First-principles data

Formula  Case  Theory  Remark  Result
m-Hf₀.₅Zr₀.₅O₂ (1̄11) slab in vacuum (P21/c, 5 cation layers)  hafnium and zirconium occupying alternate planes, 2 H₂O added to each face of the 44 Å² cell  r2SCAN+rVV10  not checked against measurements; sensitive to the arrangement of H  separation of cation layers 1 and 2 (layer 1 at the face with the higher vacuum level) 3.153 Å; separation of cation layers 2 and 3 (layer 1 at the face with the higher vacuum level) 3.159 Å; separation of cation layers 3 and 4 (layer 1 at the face with the higher vacuum level) 3.158 Å; separation of cation layers 4 and 5 (layer 1 at the face with the higher vacuum level) 3.152 Å
a free-standing (-111) film of 5 cation layers cut from monoclinic (P21/c) HfO2  with 1 H2O taken up on each face per 44 Å² cell  r2SCAN+rVV10  not checked against measurements  cation interlayer distance d_1,2, counted from the surface and averaged over the two sides of the slab 3.137 Å; cation interlayer distance d_2,3, counted from the surface and averaged over the two sides of the slab 3.139 Å
free-standing (101)-cut membrane of rutile-structured TiO₂ (P42/mnm) comprising 6 cationic layers  under -2% biaxial strain, clean surfaces  r2SCAN+rVV10  not checked against measurements  cation interlayer distance d_1,2, counted from the surface and averaged over the two sides of the slab 2.384 Å; cation interlayer distance d_2,3, counted from the surface and averaged over the two sides of the slab 2.599 Å; cation interlayer distance d_3,4, counted from the surface and averaged over the two sides of the slab 2.454 Å
isolated slab with 5 metal-atom layers built from bulk non-polar Pbcn ZrO₂ in the (111) orientation  H₂O adsorbed on both surfaces at 2 per 48 Å² each, indexed to lattice parameters 5.0, 5.6 and 5.2 Å  r2SCAN+rVV10  not checked against measurements; the Pbcn crystal isn't quite a minimum; it may have no barrier to the lower form; only metastable  cation interlayer distance d_1,2, counted from the surface and averaged over the two sides of the slab 3.075 Å; cation interlayer distance d_2,3, counted from the surface and averaged over the two sides of the slab 3.062 Å
a free-standing (001) film of 8 cation layers cut from α-PbO2-type (Pbcn) GeO2  indexed on a 4.3 × 5.3 × 4.8 Å cell, bare  r2SCAN+rVV10  not checked against measurements  cation interlayer distance d_1,2, counted from the surface and averaged over the two sides of the slab 2.433 Å; cation interlayer distance d_2,3, counted from the surface and averaged over the two sides of the slab 2.402 Å; cation interlayer distance d_3,4, counted from the surface and averaged over the two sides of the slab 2.382 Å; cation interlayer distance d_4,5, counted from the surface and averaged over the two sides of the slab 2.389 Å
(110) slab in vacuum with 9 cation layers cleaved from bulk rock-salt MgO (space group Fm-3m)  clean surface  r2SCAN+rVV10  not checked against measurements  cation interlayer distance d_1,2, counted from the surface and averaged over the two sides of the slab 1.284 Å; cation interlayer distance d_2,3, counted from the surface and averaged over the two sides of the slab 1.575 Å; cation interlayer distance d_3,4, counted from the surface and averaged over the two sides of the slab 1.448 Å; cation interlayer distance d_4,5, counted from the surface and averaged over the two sides of the slab 1.490 Å
free-standing α-Al₂O₃(112̄0) slab (corundum, R3̄c) with 6 cation layers  hkl in the 4.8 × 4.8 × 13.0 Å cell setting, O → 2 F substitution at a coverage of 2 per 36 Å² on each surface  r2SCAN+rVV10  not checked against measurements  cation interlayer distance d_1,2, counted from the surface and averaged over the two sides of the slab 2.390 Å; cation interlayer distance d_2,3, counted from the surface and averaged over the two sides of the slab 2.375 Å; cation interlayer distance d_3,4, counted from the surface and averaged over the two sides of the slab 2.376 Å
(101̄0) slab in vacuum with 6 cation layers cleaved from bulk wurtzite AlN (space group P6_3mc)  equilibrium in-plane lattice, per-area values based on the as-cut area, adsorbate-free  r2SCAN+rVV10  not checked against measurements  cation interlayer distance d_1,2, counted from the surface and averaged over the two sides of the slab 2.602 Å; cation interlayer distance d_2,3, counted from the surface and averaged over the two sides of the slab 2.665 Å; cation interlayer distance d_3,4, counted from the surface and averaged over the two sides of the slab 2.673 Å
a free-standing (10-11) film of 6 cation layers cut from hexagonal (P-3m1) La2O3  indexed on a 3.9 × 3.9 × 6.1 Å cell, bare  r2SCAN+rVV10  not checked against measurements  cation interlayer distance d_1,2, counted from the surface and averaged over the two sides of the slab 3.000 Å; cation interlayer distance d_2,3, counted from the surface and averaged over the two sides of the slab 2.939 Å; cation interlayer distance d_3,4, counted from the surface and averaged over the two sides of the slab 2.921 Å
free-standing fluorite (Fm-3m) CeO₂(110) slab with 8 cation layers  H₂O coverage of 6 per 42 Å² on each side  r2SCAN+rVV10  not checked against measurements  cation interlayer distance d_1,2, counted from the surface and averaged over the two sides of the slab 1.972 Å; cation interlayer distance d_2,3, counted from the surface and averaged over the two sides of the slab 1.891 Å; cation interlayer distance d_3,4, counted from the surface and averaged over the two sides of the slab 1.935 Å; cation interlayer distance d_4,5, counted from the surface and averaged over the two sides of the slab 1.908 Å
(0001) slab in vacuum with 6 cation layers cleaved from bulk wurtzite GaN (space group P6_3mc)  (2×2) surface cell of 35 Å², Cl⁻ added to the positive face and H⁺ to the negative face, 3 of each  r2SCAN+rVV10  not checked against measurements  interplanar spacing of cation planes 1 and 2, indexed from the surface the polarization points toward 2.613 Å; interplanar spacing of cation planes 2 and 3, indexed from the surface the polarization points toward 2.594 Å; interplanar spacing of cation planes 3 and 4, indexed from the surface the polarization points toward 2.593 Å; interplanar spacing of cation planes 4 and 5, indexed from the surface the polarization points toward 2.592 Å; interplanar spacing of cation planes 5 and 6, indexed from the surface the polarization points toward 2.598 Å